Q: What does rev-vdW-DF2 give for the band of the symmetric Mo-Cl stretch of Cl bonded to Mo (one mode per cell) at the reacting site before the step O-MoCl4* + AlEt3 → O-MoEtCl3* + AlEt2Cl (earlier: MoCl5 binds at O-H and loses Cl as HCl) on hydroxylated (101) face of α-cristobalite SiO2 with 4.9 OH nm⁻² present as single silanols (1.6 nm² cell) (remark: such values missed their lab check in r2SCAN+rVV10)?
A: The harmonic vibrational frequency is 392 cm^-1.

Q: What does RPBE on r2SCAN geometries give for dissolved Pd in Nb4N3 (space group I4/mmm) (rich limits set by the pure elements or spontaneous vacancies, ignoring other compounds) (remark: not checked against measurements)?
A: The equilibrium E_a for interstitial diffusion from the ground-state site, Nb-rich is 4.61 eV and the equilibrium E_a for interstitial diffusion from the ground-state site, N-rich is 5.98 eV.

Task: estimate the r2SCAN on r2SCAN+rVV10 geometries result for an F atom (in F3S, which has no bond to the surface; bonded to S; F-S 1.53 Å) of reacted SF6 (split into F3S (with no bond to the surface), 2 × F (on In) and F (on P)) on bare InP(110) (coverage 0.68 per nm²) (remark: other products may be lower).
Answer: Bader charge on F in the ground state -0.66 e

Task: estimate the PBEsol on rescaled r2SCAN geometries result for the complex formed by two interstitial oxygen atoms in cubic W (space group Im-3m) (108-site supercell, 2.19 Å apart, sharing 2 host neighbours, each O beside 4 W) (remark: not checked against measurements; the interaction reaches far, so further shells and periodic images may matter).
Answer: E_b (positive if bound) 1.016 eV

Task: estimate the r2SCAN on HSE06 geometries result for the S_Si–N_i complex in diamond cubic Si (charge 0, spin 1/2, about Cs symmetry, nucleus: Si with 4 Si at 2.36 to 2.37 Å, 3.8 Å from the atom with the most spin, mean of 2 alike) (remark: the cell is far too small for this state).
Answer: integrated spin magnetization in the atom's Voronoi volume 0.015 electrons

Task: estimate the LAK ΔSCF on r2SCAN geometries result for a Ga atom (neighbours O at 1.81, 1.81, 1.94 and 1.99 Å; nearest metal Zn at 2.95 Å) in amorphous Ga-Zn oxide (Ga:Zn = 1:1) (defect-free, quenched sample 4) (remark: not checked against measurements; a learned potential made the glass).
Answer: Ga 2p chemical shift in binding energy, referenced to the average of all Ga sites in the defect-free film 0.39 eV

Q: What does LAK with a full core hole on r2SCAN geometries give for an O atom (neighbours Ga at 1.85 Å (which has 4 O), Ga at 1.87 Å (5 O), Ga at 1.93 Å (5 O)) in In-Ga-O in the amorphous phase (In:Ga at. ratio 1:5) (defect-free, quenched sample 3, 1 eV broadening, energy scale calibrated to ZnO's measured peak) (remark: such values missed their lab check; a learned potential made the glass)?
A: The onset energy of the oxygen K-edge NEXAFS spectrum at the 0.25 Mb level is 533.04 eV, the E_centroid (O K-edge XAS, 528–548 eV) is 538.85 eV, the position of the 1st of 2 absorption peaks at the O K edge is 535.1 eV and the absorption peak position E_peak at the O K edge (peak 2 of 2) is 537.6 eV.

Task: estimate the r2SCAN with half a core hole result for an O atom (neighbours Ga at 1.88 Å (which has 5 O), Zn at 1.90 Å (4 O), In at 2.27 Å (5 O), Zn at 2.28 Å (5 O)) in amorphous InGaZnO_x (In/Ga/Zn molar ratio 2/3/1) (defect-free, quenched sample 1, 1 eV broadening, energy scale calibrated to ZnO's measured peak) (remark: such values missed their lab check; a learned potential made the glass).
Answer: onset energy of the oxygen K-edge NEXAFS spectrum at the 0.25 Mb level 531.73 eV, E_centroid (O K-edge XAS, 528–548 eV) 538.74 eV, position of the 1st of 3 absorption peaks at the O K edge 534.9 eV, absorption peak position E_peak at the O K edge (peak 2 of 3) 536.9 eV and oxygen K-edge NEXAFS peak position (3rd peak out of 3) 540.9 eV

Task: estimate the RPBE on rescaled r2SCAN geometries result for a free-standing (110) nanofilm (thickness 0.78 nm) of cubic TaN (tantalum nitride) (space group Fm-3m) (5 atomic layers).
Answer: max. site magnetic moment 0.18 μ_B, lowest signed atom-resolved magnetic moment (positive along the largest moment) -0.01 μ_B and net magnetic moment per 10-atom cell (sum of atomic moments) 0.37 μ_B

Q: What does HSE06 ΔSCF on r2SCAN geometries give for an O atom (of a hydroxyl; neighbours Ga at 2.21 Å (which has 5 O), In at 2.22 Å (5 O), In at 2.32 Å (5 O); H at 0.979 Å; 0.98 Å from the defect) at an O vacancy holding two H (charge +2; as one H on metal and a hydroxyl; the missing O was bonded to 3 In; nearest metals In at 2.1 Å, In at 2.1 Å, In at 2.2 Å, In at 3.0 Å and In at 3.5 Å) in amorphous InGaZnO_x (In/Ga/Zn molar ratio 4/1/1) (remark: a learned potential made the glass; the structure isn't a minimum in HSE06; without the cell's charged background, about 0.2 eV higher per unit of positive charge)?
A: The O 1s chemical shift in binding energy, referenced to the average of all O sites in the defect-free film is 2.05 eV.

Task: estimate the LAK on r2SCAN geometries result for an O atom (bonded to 1 In and 3 Zn; 2.68 Å from the defect) at an O vacancy with one H 3.6 Å away (charge -1; as H on metal; the missing O was bonded to 2 In and 2 Zn; the metals nearest to the vacant site are In at 1.8 Å, In at 2.1 Å, Zn at 2.3 Å, Zn at 2.4 Å and In at 3.5 Å) in amorphous InGaZnO_x (In/Ga/Zn molar ratio 1/1/4) (remark: such values missed their lab check; a learned potential made the glass; it may ionize in a larger cell; metals trap two of the electrons, and in HSE06 such forms are almost never as stable as charge +1).
Answer: ¹⁷O NMR quadrupolar coupling parameter C_Q 1.68 MHz

Task: estimate the binary-encounter-Bethe (BEB) theory on Hartree-Fock orbitals with an ωB97M-V threshold result for gaseous InHCl (name: chlorohydridoindium) (remark: this method missed its lab check).
Answer: maximum total electron ionization cross section σ_max 7.85 Å²